Relaxed structures from a DFT study of these cases:
- an O vacancy near the interface of amorphous SiO2 on amorphous InGaZnO4
- an O vacancy with 2 N in place of 2 O beside it near the interface of amorphous SiO2 on amorphous InGaZnO4

They can include metastable forms and reference structures, such as a clean host or a free molecule. Learned potentials proposed many of the starting structures, and made any amorphous part.

A periodic cell (Ga20In20N2O147Si35Zn20, charge +5, net moment 1 μB), relaxed in r2SCAN:
244
Lattice="11 0 0 0 11 0 0 0 26.3236" pbc="T T T"
O 6.888 4.553 0.046
Si 9.416 10.097 0.104
O 7.751 10.098 0.234
O 4.719 10.281 0.209
Zn 8.854 2.088 0.34
O 10.006 0.561 0.542
O 6.789 1.91 0.477
Zn 0.535 5.761 0.476
O 1.663 7.416 0.548
Ga 6.287 0.156 0.747
O 1.995 2.43 0.686
O 4.676 3.68 0.714
O 1.991 10.309 0.769
In 5.473 5.821 1.037
O 9.631 5.994 0.969
O 6.718 7.517 1.137
O 10.117 9.04 1.121
In 0.89 0.857 1.597
In 8.726 7.587 1.79
O 9.232 3.217 1.881
Zn 2.974 3.688 1.935
Ga 1.019 8.678 1.863
O 1.153 4.758 2.154
O 6.093 10.889 2.538
O 4.283 5.53 2.714
Zn 4.578 9.55 2.691
Ga 10.76 3.676 2.753
O 2.733 8.598 2.853
Zn 7.93 2.532 2.996
O 0.008 7.506 3.061
O 0.608 10.292 3.133
O 0.538 2.078 3.274
O 3.556 0.084 3.451
O 8.197 8.621 3.526
O 6.228 2.907 3.593
O 3.515 2.993 3.691
Zn 3.674 7.114 3.732
O 6.892 5.592 3.801
Zn 0.884 5.947 3.796
Zn 7.539 10.391 3.772
Ga 5.319 4.491 3.868
O 8.558 1.051 4.094
In 5.086 1.27 4.055
Ga 2.208 10.061 4.08
O 5.157 8.348 4.287
O 10.342 4.518 4.401
Zn 6.865 7.443 4.559
In 10.609 0.739 4.654
In 9.96 8.266 4.705
O 2.419 6.223 4.959
Ga 2.586 2.265 5.096
In 8.384 4.98 5.125
O 6.352 10.992 5.331
O 1.652 0.702 5.441
O 4.823 4.757 5.648
O 8.543 6.979 5.684
O 2.376 9.156 5.658
O 9.985 10.044 5.699
O 4.257 1.917 6.04
O 0.201 7.153 6.048
Zn 5.222 9.401 5.959
In 7.826 1.308 6.204
O 1.791 3.576 6.222
Zn 10.823 3.655 6.23
O 7.356 3.462 6.26
Ga 3.075 4.988 6.263
O 9.922 1.898 6.374
Ga 1.935 7.58 6.455
Ga 5.481 3.497 6.888
O 9.457 4.85 7.143
O 6.201 8.023 7.067
In 1.952 10.53 7.248
O 3.158 6.485 7.411
Ga 10.04 6.657 7.379
O 4.21 10.112 7.499
Zn 9.89 9.949 7.604
Ga 4.516 0.917 7.72
O 6.098 1.849 7.781
O 3.77 3.928 7.911
Zn 5.192 6.611 7.915
O 7.851 10.585 7.929
Ga 7.532 8.687 8.099
Ga 8 4.076 8.19
O 9.298 8.161 8.153
O 1.671 8.63 8.238
O 6.191 4.777 8.279
O 0.232 0.012 8.434
O 2.755 1.196 8.385
Zn 10.251 1.692 8.382
Ga 2.26 2.996 8.473
O 0.436 3.247 8.727
O 0.401 6.14 8.666
O 8.413 2.331 8.771
Ga 7.124 0.892 9.147
In 2.28 6.902 9.412
Ga 10.658 4.74 9.572
O 4.452 7.468 9.572
In 4.617 9.459 9.648
O 5.214 0.428 9.689
Zn 4.745 4.281 9.703
O 8.784 5.126 9.663
O 7.201 8.272 9.916
Zn 0.847 9.489 9.895
O 3.039 3.003 10.255
Ga 7.807 6.478 10.548
O 3.4 5.514 10.667
O 2.812 10.003 10.727
O 7.797 0.361 10.779
In 2.963 1.031 10.766
O 10.349 10.158 10.899
O 6.296 5.667 11.13
O 1.374 7.903 11.115
O 0.435 4.885 11.233
N 5.871 3.108 11.253
In 8.43 9.427 11.273
O 9.654 2.389 11.491
Ga 4.74 6.537 11.485
Zn 2.265 4.174 11.582
Ga 10.522 0.757 11.788
O 8.934 7.315 11.764
O 1.205 1.467 11.905
In 7.747 2.006 12.072
O 4.972 2.892 12.094
O 4.69 8.291 12.129
In 0.124 6.819 12.361
Zn 10.515 3.747 12.582
In 2.644 8.943 12.7
O 3.571 0.887 12.903
O 6.264 0.768 13.055
O 4.389 5.673 13.315
O 7.408 9.393 13.259
Si 4.936 1.542 13.391
O 9.769 10.943 13.385
O 2.168 4.294 13.504
N 10.162 5.371 13.605
O 2.063 7.017 13.576
Ga 5.718 8.649 13.633
Zn 8.531 7.73 13.728
O 10.392 8.351 13.687
O 1.29 10.237 13.79
In 1.713 1.509 13.979
Si 2.862 5.678 13.983
O 10.859 2.553 14.089
O 8.233 2.063 14.204
Si 10.742 9.845 14.156
Zn 7.779 0.087 14.286
O 6.626 7.255 14.445
O 4.178 9.259 14.492
O 4.842 2.401 14.69
In 5.145 4.346 14.858
Si 9.561 2.499 15.067
Si 9.897 5.371 15.308
O 8.794 6.582 15.539
O 3.368 5.568 15.591
O 9.31 3.945 15.74
O 6.783 4.938 15.732
O 10.319 9.94 15.725
Si 7.159 6.473 15.785
O 2.184 1.959 15.857
O 0.229 5.696 16.131
Si 4.178 9.742 16.073
O 5.489 10.711 16.121
O 9.898 1.468 16.253
O 7.93 10.855 16.423
O 2.844 10.514 16.492
Si 9.571 10.967 16.721
O 4.444 3.82 17.038
Si 2.488 1.002 17.104
O 6.721 7.22 17.124
O 4.446 8.516 17.061
Si 6.527 0.26 17.242
Si 3.506 5.157 17.203
O 6.306 1.858 17.379
Si 0.566 5.538 17.712
O 2.063 4.893 17.813
Si 5.346 7.506 17.944
O 3.776 1.492 17.98
Si 4.968 2.57 17.994
O 4.414 6.183 18.033
O 1.245 0.909 18.11
O 9.93 10.719 18.25
O 0.588 7.029 18.316
O 10.502 4.595 18.459
O 6.448 10.556 18.679
Si 10.952 0.731 19.051
O 10.096 2.088 19.225
O 5.333 3.159 19.436
O 5.836 8.108 19.353
O 2.627 8.105 19.626
Si 10.316 3.599 19.733
Si 1.157 7.43 19.773
Si 5.892 9.647 19.92
O 4.353 9.977 20.286
O 3.144 4.13 20.442
O 0.394 0.122 20.458
O 0.183 8.493 20.49
O 0.669 3.566 20.604
O 9.069 4.108 20.645
Si 4.711 3.917 20.723
O 1.3 6.088 20.652
O 5.344 5.4 20.897
Si 3.359 8.844 20.882
Si 1.762 4.615 21.11
Si 0.662 9.8 21.336
O 6.732 9.842 21.27
O 2.223 9.608 21.733
O 4.104 7.696 21.761
O 4.938 3.048 22.062
Si 5.056 6.437 22.111
Si 8.813 3.998 22.237
O 6.498 7.012 22.522
O 7.515 3.105 22.559
O 1.921 4.65 22.715
O 10.85 9.924 22.7
Si 6.765 10.427 22.807
O 6.065 0.879 22.888
O 10.186 3.44 22.89
O 8.931 8.109 22.863
Si 6.099 2.473 23.029
O 8.598 5.452 22.985
O 8.345 10.679 23.105
Si 7.922 6.916 23.235
O 4.379 5.557 23.327
Si 9.464 9.559 23.384
Si 2.946 5.016 23.896
O 6.116 9.453 23.91
Si 10.597 3.419 24.451
O 5.779 2.881 24.58
O 0.744 2.302 24.716
O 3.004 3.657 24.82
O 2.384 6.286 24.75
O 7.689 6.934 24.86
O 9.773 9.555 24.97
O 10.918 4.871 25.134
O 2.923 9.028 25.092
O 2.981 0.867 25.17
O 9.125 3.133 25.151
Si 2.233 2.329 25.382
In 8.736 5.22 25.623
In 6.225 8.399 25.609
Si 2.838 7.511 25.708
Si 3.15 10.419 25.926
Si 5.952 3.217 26.145
O 4.397 7.212 26.163

A periodic cell (Ga20In20N2O147Si35Zn20, charge +6), relaxed in r2SCAN:
244
Lattice="11 0 0 0 11 0 0 0 26.3236" pbc="T T T"
O 6.883 4.547 0.038
Si 9.41 10.085 0.108
O 7.743 10.085 0.229
O 4.729 10.267 0.185
Zn 8.859 2.086 0.35
O 6.792 1.904 0.481
Zn 0.524 5.754 0.487
O 1.652 7.407 0.546
O 9.997 0.55 0.554
Ga 6.286 0.15 0.744
O 1.99 2.417 0.683
O 4.674 3.669 0.712
O 2.003 10.295 0.776
In 5.452 5.811 1.012
O 9.615 5.994 0.957
O 6.688 7.516 1.14
O 10.101 9.026 1.132
In 0.891 0.838 1.591
In 8.692 7.579 1.788
O 9.232 3.221 1.89
Zn 2.983 3.653 1.94
Ga 1.022 8.663 1.864
O 1.157 4.739 2.152
O 6.095 10.878 2.537
O 4.311 5.512 2.726
Zn 4.599 9.524 2.71
Ga 10.77 3.655 2.762
O 2.747 8.575 2.858
Zn 7.939 2.513 3.002
O 0.027 7.482 3.062
O 0.618 10.265 3.139
O 0.528 2.048 3.27
O 3.575 0.048 3.467
O 8.201 8.599 3.548
O 6.237 2.906 3.594
O 3.496 2.936 3.69
Zn 3.694 7.094 3.736
O 6.936 5.607 3.838
Zn 0.905 5.924 3.79
Zn 7.537 10.371 3.774
Ga 5.381 4.514 3.876
O 8.561 1.032 4.097
In 5.086 1.27 4.052
Ga 2.216 10.034 4.086
O 5.171 8.328 4.303
O 10.372 4.493 4.419
Zn 6.885 7.444 4.634
In 10.614 0.718 4.657
In 9.985 8.252 4.696
O 2.432 6.199 4.962
Ga 2.595 2.234 5.118
In 8.423 4.967 5.144
O 6.351 10.98 5.33
O 1.653 0.674 5.454
O 4.835 4.732 5.644
O 8.594 6.966 5.721
O 2.421 9.138 5.669
O 9.995 10.024 5.702
Zn 5.212 9.395 5.966
O 4.267 1.892 6.051
O 0.221 7.156 6.061
In 7.824 1.29 6.202
O 7.376 3.45 6.266
O 1.809 3.547 6.257
Zn 10.835 3.63 6.255
Ga 3.093 4.969 6.266
O 9.924 1.87 6.387
Ga 1.959 7.559 6.446
Ga 5.497 3.485 6.893
O 6.237 8 7.037
O 9.479 4.835 7.165
In 1.981 10.509 7.26
O 3.175 6.472 7.412
Ga 10.045 6.658 7.377
O 4.237 10.09 7.532
Zn 9.905 9.931 7.601
Ga 4.54 0.898 7.735
O 6.118 1.839 7.783
O 3.79 3.909 7.917
Zn 5.213 6.606 7.915
O 7.869 10.578 7.939
Ga 7.543 8.681 8.097
Ga 8.004 4.072 8.194
O 9.309 8.154 8.183
O 6.204 4.78 8.275
O 1.674 8.625 8.251
O 2.771 1.18 8.39
Zn 10.248 1.673 8.389
Ga 2.257 2.983 8.446
O 0.242 10.994 8.449
O 0.428 3.232 8.72
O 0.412 6.13 8.679
O 8.425 2.337 8.805
Ga 7.146 0.886 9.157
In 2.297 6.896 9.408
Ga 10.647 4.727 9.558
O 4.469 7.451 9.573
O 5.258 0.416 9.701
Zn 4.734 4.258 9.697
O 8.78 5.122 9.672
In 4.653 9.445 9.703
O 7.185 8.277 9.918
Zn 0.837 9.47 9.893
O 2.985 2.997 10.245
Ga 7.813 6.474 10.554
O 3.398 5.504 10.671
O 2.823 9.999 10.74
O 7.86 0.402 10.796
In 2.926 1.029 10.76
O 10.359 10.155 10.909
O 1.369 7.897 11.109
N 5.824 3.171 11.229
O 0.395 4.867 11.248
O 6.319 5.653 11.178
In 8.423 9.44 11.27
O 9.673 2.431 11.518
Ga 4.742 6.516 11.499
Zn 2.25 4.173 11.579
O 8.94 7.338 11.748
Ga 10.498 0.763 11.792
O 1.183 1.467 11.919
In 7.72 2.093 12.04
O 4.931 2.908 12.057
O 4.701 8.285 12.117
In 0.126 6.829 12.377
Zn 10.494 3.785 12.607
In 2.652 8.95 12.709
O 3.57 0.913 12.886
O 6.265 0.814 13.023
O 7.405 9.41 13.247
O 4.387 5.665 13.316
Si 4.933 1.572 13.377
O 9.775 10.968 13.397
O 2.154 4.306 13.495
N 10.118 5.38 13.579
O 2.068 7.025 13.569
Ga 5.723 8.656 13.627
Zn 8.53 7.724 13.713
O 10.387 8.367 13.68
O 1.29 10.245 13.792
In 1.707 1.509 13.971
Si 2.859 5.683 13.984
O 10.839 2.616 14.085
O 8.22 2.102 14.182
Si 10.742 9.855 14.161
Zn 7.775 0.119 14.252
O 6.634 7.261 14.432
O 4.176 9.27 14.475
O 4.821 2.426 14.676
In 5.154 4.362 14.887
Si 9.528 2.531 15.069
Si 9.909 5.384 15.288
O 8.81 6.604 15.528
O 3.359 5.575 15.588
O 6.803 4.953 15.735
O 10.317 9.946 15.727
O 2.153 1.972 15.849
O 9.305 3.971 15.751
Si 7.171 6.49 15.78
O 0.233 5.712 16.125
Si 4.173 9.756 16.058
O 5.481 10.728 16.1
O 9.905 1.477 16.218
O 7.923 10.884 16.398
O 2.837 10.531 16.468
Si 9.56 10.981 16.708
O 4.437 3.835 17.037
O 4.444 8.531 17.045
Si 2.47 1.008 17.097
O 6.723 7.243 17.11
Si 6.52 0.275 17.226
Si 3.497 5.172 17.205
O 6.291 1.872 17.366
Si 0.559 5.554 17.711
O 2.055 4.905 17.814
Si 5.345 7.523 17.932
O 3.757 1.509 17.963
Si 4.957 2.58 17.991
O 4.414 6.2 18.021
O 1.226 0.91 18.098
O 9.904 10.746 18.241
O 0.588 7.044 18.314
O 10.49 4.616 18.455
O 6.442 10.567 18.659
Si 10.932 0.747 19.047
O 10.085 2.11 19.214
O 5.833 8.121 19.342
O 5.321 3.159 19.436
O 2.628 8.121 19.622
Si 10.302 3.62 19.729
Si 1.158 7.444 19.77
Si 5.893 9.659 19.906
O 4.357 9.991 20.285
O 3.133 4.13 20.439
O 0.375 0.138 20.452
O 0.182 8.507 20.487
O 0.652 3.584 20.602
O 9.057 4.125 20.648
Si 4.7 3.921 20.723
O 1.304 6.102 20.652
O 5.327 5.407 20.893
Si 3.358 8.862 20.878
Si 1.754 4.625 21.106
Si 0.658 9.816 21.33
O 6.743 9.851 21.253
O 2.22 9.633 21.723
O 4.1 7.712 21.762
O 4.931 3.054 22.063
Si 5.043 6.446 22.106
Si 8.801 4.005 22.239
O 6.492 7.013 22.515
O 7.508 3.107 22.564
O 1.91 4.647 22.713
O 10.846 9.934 22.697
Si 6.766 10.431 22.789
O 6.061 0.878 22.876
O 10.174 3.438 22.891
O 8.929 8.11 22.866
Si 6.091 2.473 23.024
O 8.588 5.451 23.01
O 8.342 10.678 23.112
Si 7.911 6.924 23.236
O 4.368 5.566 23.324
Si 9.465 9.558 23.385
Si 2.939 5.012 23.891
O 6.114 9.447 23.888
Si 10.599 3.411 24.445
O 5.774 2.866 24.581
O 0.744 2.297 24.711
O 3.002 3.652 24.816
O 2.364 6.275 24.75
O 7.67 6.947 24.861
O 9.777 9.554 24.972
O 10.912 4.867 25.134
O 2.911 9.02 25.085
O 2.979 0.859 25.169
O 9.133 3.132 25.161
Si 2.234 2.322 25.378
In 8.72 5.227 25.602
In 6.201 8.406 25.607
Si 2.822 7.503 25.699
Si 3.15 10.41 25.92
Si 5.952 3.206 26.143
O 4.382 7.205 26.151

A periodic cell (Ga20In20N2O147Si35Zn20, charge +4, net moment 2 μB), relaxed in r2SCAN:
244
Lattice="11 0 0 0 11 0 0 0 26.3236" pbc="T T T"
O 6.885 4.545 0.027
Si 9.418 10.093 0.109
O 7.754 10.095 0.243
O 4.747 10.277 0.164
Zn 8.856 2.088 0.361
O 10.012 0.558 0.538
O 6.792 1.903 0.467
Zn 0.536 5.757 0.493
O 1.664 7.416 0.549
O 2.009 2.427 0.688
O 4.677 3.671 0.702
Ga 6.291 0.153 0.758
O 2.018 10.313 0.766
In 5.481 5.81 1.048
O 9.63 6 0.96
O 6.724 7.506 1.134
O 10.126 9.036 1.12
In 0.902 0.846 1.597
In 8.732 7.587 1.799
O 9.22 3.232 1.891
Ga 1.024 8.666 1.885
Zn 2.974 3.689 1.954
O 1.15 4.755 2.161
O 6.091 10.874 2.542
O 4.275 5.514 2.713
Zn 4.591 9.533 2.735
Ga 10.757 3.672 2.762
O 2.736 8.589 2.862
Zn 7.932 2.537 3.022
O 0.002 7.494 3.068
O 0.619 10.282 3.125
O 0.519 2.064 3.257
O 3.565 0.073 3.454
O 8.198 8.631 3.517
O 6.207 2.893 3.557
O 3.506 2.984 3.704
Zn 3.664 7.097 3.745
O 6.889 5.576 3.781
Zn 0.87 5.936 3.834
Zn 7.545 10.397 3.786
Ga 5.317 4.478 3.877
O 8.56 1.056 4.106
In 5.086 1.261 4.083
Ga 2.209 10.065 4.093
O 5.153 8.329 4.301
O 10.35 4.511 4.41
Zn 6.862 7.434 4.556
In 10.614 0.745 4.667
In 9.951 8.257 4.717
O 2.42 6.211 4.972
Ga 2.604 2.267 5.135
In 8.385 4.979 5.128
O 6.358 10.981 5.337
O 1.658 0.699 5.44
O 8.516 6.981 5.65
O 4.83 4.747 5.654
O 2.367 9.15 5.661
O 9.99 10.041 5.694
O 0.196 7.133 6.049
Zn 5.22 9.392 5.98
O 4.264 1.905 6.052
In 7.829 1.312 6.231
O 7.36 3.459 6.239
O 1.806 3.585 6.24
Zn 10.836 3.661 6.27
Ga 3.093 4.99 6.292
O 9.935 1.902 6.376
Ga 1.929 7.581 6.475
Ga 5.498 3.514 6.926
O 9.457 4.869 7.135
O 6.209 8.023 7.072
In 1.981 10.53 7.266
O 3.166 6.492 7.419
Ga 10.073 6.653 7.42
O 4.205 10.115 7.502
Zn 9.912 9.952 7.604
Ga 4.533 0.914 7.756
O 6.117 1.854 7.776
O 7.877 10.611 7.92
O 3.808 3.933 7.95
Zn 5.217 6.603 7.955
O 9.298 8.165 8.131
Ga 7.536 8.715 8.09
Ga 8.021 4.104 8.208
O 1.645 8.621 8.228
O 6.228 4.796 8.278
O 0.246 0.021 8.428
O 2.768 1.212 8.392
Zn 10.265 1.697 8.393
Ga 2.283 3.016 8.506
O 0.439 3.267 8.708
O 0.42 6.135 8.684
O 8.43 2.351 8.758
Ga 7.138 0.911 9.164
In 2.298 6.909 9.427
Ga 10.679 4.739 9.608
O 4.448 7.491 9.563
O 5.25 0.418 9.664
O 8.811 5.161 9.665
In 4.652 9.469 9.712
Zn 4.84 4.204 9.827
O 7.206 8.329 9.903
Zn 0.854 9.508 9.908
O 2.978 3.014 10.286
Ga 7.826 6.525 10.547
O 3.427 5.525 10.664
O 2.793 10.028 10.692
O 7.825 0.401 10.788
In 2.93 1.057 10.807
O 10.359 10.189 10.907
O 6.316 5.765 11.13
O 1.379 7.916 11.119
N 5.845 3.078 11.229
O 0.458 4.898 11.258
In 8.436 9.469 11.268
O 9.616 2.42 11.505
Ga 4.746 6.583 11.474
Zn 2.313 4.215 11.63
Ga 10.469 0.793 11.807
O 8.96 7.36 11.75
O 1.169 1.469 11.935
In 7.652 2.115 12.024
O 4.69 8.378 12.075
O 4.92 2.926 12.235
In 0.123 6.842 12.375
Zn 10.512 3.751 12.588
In 2.647 9.005 12.692
O 3.544 0.787 12.893
O 6.236 0.793 13.073
O 7.406 9.427 13.222
Si 4.883 1.575 13.328
O 4.376 5.815 13.313
O 9.763 10.949 13.406
O 2.199 4.389 13.539
N 10.156 5.378 13.599
O 2.035 7.112 13.614
Ga 5.711 8.712 13.597
Zn 8.507 7.763 13.721
O 10.369 8.354 13.713
O 1.277 10.232 13.813
In 1.712 1.461 13.995
Si 2.864 5.791 14
O 10.874 2.57 14.1
Zn 7.76 0.144 14.228
O 8.24 2.092 14.177
Si 10.728 9.847 14.172
O 6.616 7.339 14.439
O 4.165 9.26 14.484
O 4.667 2.304 14.718
In 5.04 4.252 14.692
Si 9.558 2.507 15.055
Si 9.87 5.371 15.296
O 6.731 4.886 15.448
O 8.739 6.55 15.516
O 3.384 5.626 15.595
Si 7.095 6.405 15.69
O 10.329 9.944 15.747
O 9.305 3.944 15.751
O 2.073 1.907 15.899
O 0.195 5.719 16.126
Si 4.179 9.719 16.068
O 5.483 10.685 16.133
O 9.887 1.476 16.25
O 7.926 10.857 16.407
O 2.851 10.483 16.523
Si 9.558 10.977 16.714
O 4.454 3.832 17.006
O 4.465 8.47 17.025
Si 2.47 0.968 17.126
O 6.653 7.012 17.1
Si 6.529 0.256 17.226
Si 3.499 5.152 17.181
O 6.3 1.853 17.358
Si 0.563 5.525 17.692
O 2.046 4.85 17.765
Si 5.327 7.445 17.926
O 3.765 1.502 17.964
Si 4.961 2.575 17.954
O 4.336 6.173 18.092
O 1.267 0.843 18.183
O 9.903 10.728 18.25
O 0.612 7.011 18.309
O 10.498 4.6 18.464
O 6.474 10.56 18.671
Si 10.932 0.713 19.067
O 10.103 2.089 19.224
O 5.866 8.092 19.303
O 5.331 3.159 19.405
O 2.639 8.111 19.607
Si 10.317 3.599 19.73
Si 1.179 7.418 19.759
Si 5.917 9.626 19.886
O 4.379 9.962 20.259
O 3.144 4.093 20.448
O 0.316 0.107 20.497
O 0.201 8.474 20.485
O 0.664 3.571 20.609
O 1.339 6.085 20.648
Si 4.717 3.899 20.702
O 9.072 4.102 20.652
O 5.335 5.389 20.882
Si 3.374 8.847 20.859
Si 1.771 4.605 21.109
O 6.747 9.809 21.247
Si 0.665 9.781 21.338
O 4.111 7.694 21.744
O 2.239 9.627 21.7
O 4.965 3.029 22.04
Si 5.054 6.428 22.094
Si 8.822 3.986 22.244
O 6.502 6.99 22.502
O 7.533 3.082 22.566
O 1.921 4.647 22.716
O 10.889 9.856 22.729
Si 6.793 10.403 22.779
O 6.089 0.855 22.868
O 10.196 3.434 22.9
O 8.936 8.085 22.864
Si 6.112 2.45 23.018
O 8.596 5.435 22.997
O 8.378 10.661 23.058
Si 7.915 6.902 23.236
O 4.378 5.553 23.314
Si 9.477 9.532 23.382
Si 2.947 5.016 23.894
O 6.163 9.427 23.891
Si 10.605 3.414 24.462
O 5.779 2.857 24.569
O 0.754 2.299 24.721
O 2.39 6.287 24.748
O 3.01 3.656 24.815
O 7.675 6.923 24.857
O 9.755 9.546 24.972
O 10.927 4.867 25.141
O 2.93 9.023 25.088
O 2.993 0.868 25.162
O 9.136 3.125 25.163
Si 2.245 2.328 25.386
In 8.736 5.216 25.622
In 6.223 8.404 25.616
Si 2.842 7.509 25.713
Si 3.166 10.419 25.918
Si 5.952 3.206 26.134
O 4.4 7.206 26.169

A periodic cell (Ga20In20N2O147Si35Zn20, charge +5, net moment 1 μB), relaxed in r2SCAN:
244
Lattice="11 0 0 0 11 0 0 0 26.3236" pbc="T T T"
O 6.885 4.542 0.041
Si 9.414 10.091 0.095
O 7.749 10.089 0.231
O 4.713 10.268 0.208
Zn 8.848 2.076 0.334
O 10.005 0.554 0.535
O 6.783 1.899 0.473
Zn 0.533 5.75 0.465
O 1.658 7.405 0.545
Ga 6.283 0.144 0.742
O 1.99 2.422 0.679
O 4.674 3.669 0.713
O 1.985 10.3 0.763
In 5.477 5.809 1.045
O 9.63 5.981 0.958
O 6.72 7.505 1.132
O 10.121 9.032 1.108
In 0.887 0.85 1.592
In 8.733 7.579 1.776
O 9.223 3.205 1.875
Zn 2.963 3.688 1.926
Ga 1.009 8.67 1.856
O 1.142 4.75 2.148
O 6.081 10.876 2.533
Ga 10.749 3.668 2.746
O 4.259 5.519 2.704
Zn 4.56 9.543 2.675
O 2.72 8.591 2.848
Zn 7.915 2.528 2.987
O 10.993 7.501 3.058
O 0.598 10.289 3.124
O 0.533 2.074 3.271
O 3.54 0.079 3.44
O 8.192 8.62 3.501
O 6.215 2.887 3.596
O 3.51 2.995 3.685
Zn 3.658 7.104 3.724
O 6.865 5.564 3.767
Zn 0.869 5.94 3.787
Zn 7.534 10.385 3.761
Ga 5.285 4.463 3.858
O 8.549 1.046 4.086
In 5.077 1.249 4.053
Ga 2.195 10.054 4.075
O 5.143 8.338 4.273
O 10.323 4.513 4.39
Zn 6.848 7.426 4.498
In 10.599 0.728 4.644
In 9.936 8.248 4.706
O 2.403 6.214 4.955
Ga 2.575 2.258 5.085
In 8.36 4.976 5.11
O 6.347 10.977 5.326
O 1.642 0.694 5.432
O 4.811 4.749 5.643
O 8.495 6.975 5.649
O 2.351 9.143 5.651
O 9.977 10.033 5.69
O 4.245 1.907 6.03
O 0.181 7.135 6.048
Zn 5.226 9.382 5.952
In 7.817 1.301 6.195
O 1.777 3.567 6.213
Zn 10.807 3.65 6.212
O 7.347 3.456 6.253
Ga 3.063 4.977 6.258
O 9.913 1.889 6.365
Ga 1.919 7.567 6.449
Ga 5.471 3.486 6.881
O 9.444 4.848 7.132
O 6.176 8.022 7.088
In 1.938 10.519 7.239
O 3.145 6.473 7.407
Ga 10.05 6.636 7.4
O 4.194 10.103 7.481
Zn 9.879 9.938 7.594
Ga 4.506 0.907 7.708
O 6.091 1.835 7.767
O 3.759 3.915 7.904
Zn 5.183 6.591 7.913
O 7.846 10.569 7.924
O 9.29 8.144 8.138
Ga 7.525 8.671 8.1
Ga 7.993 4.067 8.18
O 1.661 8.615 8.234
O 6.181 4.763 8.275
O 2.746 1.183 8.378
Zn 10.242 1.679 8.371
O 0.221 10.999 8.425
Ga 2.251 2.982 8.468
O 0.427 3.23 8.727
O 0.399 6.119 8.677
O 8.404 2.32 8.762
Ga 7.117 0.877 9.137
In 2.278 6.888 9.412
Ga 10.651 4.716 9.581
O 4.446 7.453 9.571
In 4.601 9.446 9.618
O 5.208 0.411 9.672
Zn 4.736 4.264 9.698
O 8.781 5.111 9.658
O 7.205 8.253 9.916
Zn 0.84 9.475 9.89
O 3.035 2.989 10.249
Ga 7.806 6.463 10.549
O 3.397 5.498 10.665
O 2.807 9.989 10.717
O 7.792 0.349 10.77
In 2.958 1.016 10.76
O 10.344 10.145 10.893
O 6.295 5.651 11.13
O 1.37 7.89 11.112
N 5.868 3.098 11.246
O 0.433 4.869 11.237
In 8.424 9.415 11.271
O 9.651 2.377 11.485
Ga 4.737 6.521 11.483
Zn 2.263 4.156 11.58
Ga 10.518 0.744 11.782
O 8.933 7.3 11.764
O 1.2 1.455 11.9
In 7.742 1.994 12.063
O 4.97 2.882 12.089
O 4.684 8.273 12.13
In 0.121 6.805 12.36
Zn 10.51 3.733 12.584
In 2.642 8.927 12.695
O 3.568 0.878 12.896
O 6.261 0.755 13.045
O 4.387 5.655 13.312
O 7.403 9.38 13.256
Si 4.935 1.531 13.384
O 9.766 10.93 13.379
O 2.169 4.272 13.502
N 10.157 5.358 13.603
O 2.06 6.997 13.57
Ga 5.713 8.635 13.63
Zn 8.529 7.717 13.726
O 10.39 8.339 13.685
O 1.288 10.225 13.782
In 1.712 1.5 13.973
Si 2.859 5.659 13.979
O 10.855 2.539 14.087
O 8.229 2.05 14.197
Si 10.74 9.834 14.151
Zn 7.775 0.075 14.279
O 6.622 7.241 14.442
O 4.173 9.246 14.489
O 4.845 2.387 14.686
In 5.146 4.332 14.856
Si 9.555 2.486 15.064
Si 9.891 5.359 15.305
O 8.79 6.571 15.538
O 3.364 5.552 15.587
O 9.303 3.932 15.736
O 6.778 4.928 15.738
O 10.318 9.931 15.72
Si 7.154 6.463 15.784
O 2.184 1.949 15.851
O 0.225 5.682 16.127
Si 4.172 9.729 16.069
O 5.483 10.697 16.118
O 9.889 1.457 16.251
O 7.926 10.84 16.419
O 2.838 10.503 16.486
Si 9.566 10.955 16.717
O 4.439 3.805 17.035
Si 2.484 0.991 17.099
O 6.715 7.215 17.121
O 4.437 8.505 17.059
Si 6.523 0.246 17.239
Si 3.502 5.142 17.199
O 6.301 1.844 17.377
Si 0.561 5.525 17.708
O 2.058 4.881 17.809
Si 5.339 7.494 17.941
O 3.771 1.478 17.977
Si 4.964 2.555 17.991
O 4.41 6.169 18.028
O 1.239 0.901 18.102
O 9.925 10.707 18.245
O 0.581 7.016 18.311
O 10.497 4.583 18.455
O 6.443 10.542 18.675
Si 10.947 0.72 19.045
O 10.089 2.076 19.221
O 5.327 3.145 19.434
O 5.827 8.095 19.351
O 2.62 8.094 19.62
Si 10.309 3.587 19.729
Si 1.15 7.419 19.767
Si 5.884 9.635 19.917
O 4.344 9.966 20.28
O 3.136 4.118 20.438
O 0.391 0.112 20.451
O 0.175 8.482 20.484
O 0.661 3.556 20.601
O 9.06 4.096 20.639
O 1.293 6.077 20.648
Si 4.704 3.905 20.72
O 5.336 5.389 20.891
Si 3.352 8.833 20.877
Si 1.755 4.604 21.106
Si 0.656 9.79 21.329
O 6.721 9.829 21.268
O 2.215 9.596 21.729
O 4.098 7.685 21.756
O 4.93 3.037 22.059
Si 5.05 6.426 22.105
Si 8.805 3.985 22.232
O 6.493 7.001 22.514
O 7.506 3.093 22.554
O 1.916 4.641 22.711
O 10.842 9.916 22.692
Si 6.756 10.415 22.804
O 6.055 0.867 22.886
O 10.178 3.425 22.883
O 8.925 8.099 22.856
Si 6.091 2.462 23.025
O 8.592 5.44 22.98
O 8.336 10.669 23.098
Si 7.916 6.905 23.228
O 4.374 5.547 23.322
Si 9.456 9.549 23.375
Si 2.942 5.006 23.892
O 6.109 9.442 23.909
Si 10.593 3.405 24.444
O 5.772 2.87 24.577
O 0.741 2.289 24.707
O 3.001 3.645 24.813
O 2.381 6.273 24.751
O 7.684 6.922 24.853
O 9.765 9.547 24.961
O 9.121 3.12 25.144
O 10.915 4.858 25.125
O 2.92 9.014 25.089
O 2.977 0.855 25.165
Si 2.229 2.317 25.375
In 8.732 5.207 25.613
In 6.219 8.383 25.606
Si 2.836 7.498 25.708
Si 3.144 10.408 25.922
Si 5.947 3.207 26.142
O 4.395 7.199 26.166
